{"compound": "Br5CdClKSb", "space_group": "P1, triclinic", "method": "DFT-PBEsol", "remark": "doubtful", "mean electron mass [m_e]": 0.96}